First-principles data

- amorphous HfO2 surface with an OH density of 6.7 nm⁻², reaction O-H* + Hf(NMe2)4 → O-Hf(NMe2)3* + HNMe2 (Hf(NMe2)4 = tetrakis(dimethylamido)hafnium) at a full inhibitor layer of butylamine (bound by BuNH2 + OH* → C4H10N* + H2O; 4.2 per nm²), less one molecule per cell,, simulation cell cross-section 1.19 nm²: HSE06-D3(BJ)//r²SCAN+rVV10 (remark: not checked against measurements; from a constrained structure, not a true saddle; one patch of a glass that a learned potential made; the top may be a constrained point on the way into the layer) TS energy relative to separated reactants -0.38 eV, change in transition-state energy on inhibition, inhibited minus uninhibited, most favourable site on each surface 1.68 eV
- amorphous SiO2 surface with an OH density of 4.1 nm⁻², MoCl5 adsorbed on a full inhibitor layer of HCOOH (bound by HCOOH + OH* → CHO2* + H2O; 4.1 per nm²), less one molecule per cell,, simulation cell cross-section 1.45 nm²: r²SCAN+rVV10 (remark: one patch of a glass that a learned potential made; the slab has a lower form) nearest-neighbour distance from the molecule's Mo to inhibitor O 2.29 Å, height of the precursor Mo atom above the topmost heavy atom of the undisturbed layer -0.5 Å, net Bader charge on the adsorbed molecule -0.05 e
- the transition state of the gas-phase silylation Rh(CH2CHCHCH2)Cp + SiH4 → Rh(CH2CHCHCH2)(SiH3) + CpH, singlet path: ωB97X-D3(BJ) magnitude of the imaginary vibrational frequency 887 1/cm, Rh–H bond length (additional bond between the reactants) 1.65 Å, Mayer bond order for the additional inter-reactant Rh-H bond 0.47, sum of Hirshfeld charges on the atoms of the first reactant 0.13 e
- Ir(111) (clean surface), N atom (bonded to 2 C and Si, and to Ir of the surface) of intact adsorbed SiMe3(NMe2), θ = 0.98 nm⁻²: PBEsol ΔSCF on r²SCAN+rVV10 geometries (remark: its lab check passed, but had no case like this) N 1s binding energy (referenced to the Fermi level, calibrated to one measured line) 399.21 eV
- amorphous InGaZnO4 (cooled at 270 K/ps), O atom (bonded to 1 In, 1 Ga and 2 Zn; 2.62 Å from the defect) at an O vacancy holding one H (charge +1; as H on metal; the missing O was bonded to 1 In and 2 Zn; nearest metals Zn at 1.8 Å, In at 2.2 Å, Zn at 2.3 Å, In at 2.8 Å and Ga at 3.1 Å): DFT-r2SCAN (remark: not checked against measurements; a learned potential made the glass; includes a lasting rearrangement of the glass; without the cell's charged background, about 0.2 eV higher per unit of positive charge; with the core hole its sign may differ) initial-state oxygen 1s core-electron binding energy minus its mean value in the film without defects 0.23 eV, initial-state oxygen 1s core-electron binding energy minus that of the same atom without the defect -0.13 eV
- gas-phase dissociation Ir(acac)(cod) → Ir(acac) + cod, acac: acetylacetonato, cod: 1,5-cyclooctadiene: PBE0-D3(BJ)//ωB97X-D3(BJ) (remark: not checked against measurements) BDE at 0 K 5.21 eV
- rutile SnO2 (P42/mnm), Li on Sn's site, charge -3, no free-carrier scattering, 1e20 defects/cm³: r²SCAN + T-matrix and Boltzmann transport (remark: this method missed its lab check on dopants that give free carriers; the defect's scattering is probably a little low) lattice thermal conductivity perpendicular to the c axis at 300 K 27.2 W/mK, phonon thermal conductivity parallel to the c-axis at T = 300 K 36.6 W/mK
- amorphous Al2O3 surface with an OH density of 7.2 nm⁻², reaction O-H* + Mo(NtBu)2(NMe2)2 → O-Mo(NtBu)2(NMe2)* + HNMe2 (Mo(NtBu)2(NMe2)2 = bis(tert-butylimido)bis(dimethylamido)molybdenum) at a full inhibitor layer of aniline (bound by aniline + OH* → C6H6N* + H2O; 4.5 per nm²), simulation cell cross-section 1.11 nm²: r²SCAN+rVV10 (remark: not checked against measurements; a surface atom is drawn up, over an unknown barrier; crowded by its periodic images; from a constrained structure, not a true saddle; one patch of a glass that a learned potential made; the slab has a lower form) Ea from the adsorbed state 10.39 eV
- the gas-phase reaction CH3CH(CH3)NCHCHO → CH3CHNCHCHO + CH3: ωB97M-V//PBE0-D3(BJ) ΔH_298K of reaction 291.2 kJ mol⁻¹
- H2S adsorbate on the clean (110) face of rutile-structured TiO2, molecularly adsorbed at 0.87 per nm²: RPA@PBEsol//r²SCAN+rVV10 (remark: depends on the slab's thickness) adsorption energy (negative if bound) -0.69 eV
- bare (0001) β-Si3N4, surface Si atom (bonded to 3 N, and to N of the adsorbate; 0.2 Å below the adsorbate-free surface's top heavy atom; one of 2 alike) beside the adsorbed product of the step Hf(NEtMe)4 → Hf(NEtMe)3* + NEtMe*, θ = 0.67 nm⁻²: r²SCAN+rVV10 (remark: the surface is metastable, as it has a lower form; the product may have lower forms) smallest bonded Si–N distance 1.63 Å, maximum Si–N bond length 1.80 Å, distance from surface Si to the bonded N atom of the adsorbate 1.96 Å
- H2O2(ads) → OOH(ads) + H(ads) on the Cu(111) surface: harmonic transition-state theory on optB88-vdW//rev-vdW-DF2 (remark: the same calculation in rev-vdW-DF2 missed its lab check on barriers; a lower path, on which other bonds change too, may exist) log10 of the forward rate constant in s⁻¹ at 200 °C 4.2, log10 of the forward rate constant in s⁻¹ at 300 °C 5.5, log10 of the forward rate constant in s⁻¹ at 400 °C 6.4, log10 of the site-normalized backward rate constant in s⁻¹ at unit coverages, 300 °C 5.3, log10 of the reactive sticking coefficient at 300 °C -6.2
- aqueous cleavage of the Si-O bond of Si(OH)2(O⁻)-OSiH3 (a cluster model of SiO2 in an alkali) by acid hydrolysis with H3O⁺, with 3 extra explicit water molecules and 1 M etchant, via an associative route: ωB97M-V/SMD//B3LYP-D4 (remark: this method missed its lab check) Gibbs energy of activation at 25 °C taken as the largest increase from the reactants or any preceding minimum 75.3 kJ mol⁻¹, log10 k (Eyring, per bond, k in s⁻¹, 25 °C, 1 M etchant) -0.4
- unpassivated Mo(110) surface, reaction SiH2Cl2 → SiH2Cl* + Cl* (dissociative adsorption), periodic surface cell, 1.12 nm²: r²SCAN+rVV10 (remark: this method missed its lab check on barriers; a lower path may exist) activation barrier from the adsorbed state 0.01 eV, transition state energy with respect to the isolated reactants -2.86 eV, reverse barrier 1.04 eV
- Cl on O's site in amorphous Ga-Zn oxide (Ga:Zn = 2:1), at an O site originally bonded to Ga at 1.87 Å, Ga at 1.90 Å, Ga at 1.94 Å, Fermi level at the conduction band minimum, against ½Cl2 and ½O2: HISS (remark: a learned potential made the glass; not checked against measurements; one site in one model) formation energy of the defect in the +1 charge state 3.43 eV, formation energy of the defect in the -1 charge state 3.26 eV
- bare W(110) slab, reaction MoCl5 → MoCl5* (between the inhibitors) at a full inhibitor layer of 1-hexene (bound by BuCHCH2 → C6H11* + ½ H2; 3.4 per nm²), lateral cell area 1.48 nm², under 10 Pa of gas: transition-state theory on rev-vdW-DF2//r²SCAN+rVV10 (remark: not checked against measurements; from a constrained structure, not a true saddle; the adsorbed precursor is ionized, so this holds only at about one per cell; the inhibitors move aside, over an unknown barrier; the top may be a constrained point on the way into the layer; with estimated vibrations) common logarithm of the net per-site reaction rate in s⁻¹ at 250 °C, competition from other reactions ignored 3.5, common logarithm of the net per-site reaction rate in s⁻¹ at 400 °C, competition from other reactions ignored 4.1, common logarithm of the net per-site reaction rate in s⁻¹ at 550 °C, competition from other reactions ignored 3.9
- hydrogen-terminated silicon (111) with one Si-H bond per top-layer atom, etch step (*Si)Si(OH)3 + H2O(g) + H2O(g) → *SiH + H2O(g) + Si(OH)4(g) (H2O breaking the last Si-Si back bond, with a second H2O as the proton's relay; once the site has reacted with 2 H2O), supercell cross-section 1.15 nm²: HSE06-D3(BJ)//r²SCAN+rVV10 (remark: r2SCAN+rVV10 missed its lab check on barriers; may include the relief of strain in an etched pit) reverse activation energy from an intermediate 2.31 eV
- gaseous ZnEt2, name: diethylzinc (DEZ): ωB97M-V without VV10//ωB97X-D3(BJ) magnitude of the dipole moment 0.20 D
- dissociation of adsorbed CH2CHC into adsorbed CHCHC and H on Mo/N-terminated β-Mo2N(001): optB88-vdW//rev-vdW-DF2 (remark: not checked against measurements; the program warned about an electronic state) reaction energy with each species adsorbed separately 0.80 eV
- Ru(0001) with a 0.25 ML p(2×2) O overlayer in hcp hollow sites, reaction WF6 → WF5* + F* (dissociative adsorption), periodic surface cell, 1.01 nm²: r²SCAN+rVV10 (remark: not checked against measurements) adsorption energy before reaction (negative if bound) -0.93 eV, E(product) − E(separated reactants) -1.02 eV, reaction energy at the most stable site found, from separated reactants to product -1.40 eV
- thermal ALD of TiAl on Al-terminated γ-TiAl(110) from TiF4, then AlH3(N(CH3)3), doses: 10 Pa for 2 s then 100 Pa for 10 s, with 5 s purges: a mean-field microkinetic model on optB88-vdW//rev-vdW-DF2 (worse than guessing on published processes) (remark: this model missed its lab check; some by-products' volatility is assumed; no growth of TiAl, with solid TiH2 favoured; that may be false, as this functional puts deposition too far uphill; not yet steady) net growth per cycle of aluminum at a deposition temperature of 100 °C 0.00 atoms/nm², net growth per cycle of titanium at a deposition temperature of 100 °C 0.0071 atoms/nm²
- wurtzite AlN with Be on 25% of the cation sites and Si on 25% of the cation sites, stress-free, one quasi-random Al24Be12Si12N48 cell: DFT-PBEsol static k value perpendicular to the c-axis at fixed strain 9.36, c-axis static dielectric constant, strain-clamped 10.63
- SiHMe3 adsorbed on bare cubic TaN(100), distorted, coverage 0.65 per nm², reacted: split into SiC3H9 (on N) and H (on Ta), 1 Si-H bond opened: vdW-DF2 (remark: the same calculation in r2SCAN+rVV10 missed its lab check; the thin slab distorts; the surface is metastable, as it has a lower form; other products may be lower) reaction energy for chemisorption from the gas, with reaction at the surface (negative = exothermic) -0.90 eV
- clean RuAl(110) slab, surface Ru atom (bonded to 6 Al and 4 Ru, and to C and Pt of the adsorbate; 0.2 Å above the adsorbate-free surface's top heavy atom) beside reacted Pt(MeCp)Me3 (split into C8H12Pt (on Al and Ru), CH3 (on Al and Ru) and H (on Ru)), θ = 1.00 nm⁻²: r²SCAN+rVV10 (remark: other products may be lower) smallest bonded Ru–Al distance 2.56 Å, maximum Ru–Al bond length 2.76 Å, min. Ru-Ru bond distance 2.95 Å, length of the longest ruthenium–ruthenium bond 3.14 Å, distance from surface Ru to the bonded C atom of the adsorbate 2.33 Å, distance from surface Ru to the bonded Pt atom of the adsorbate 2.74 Å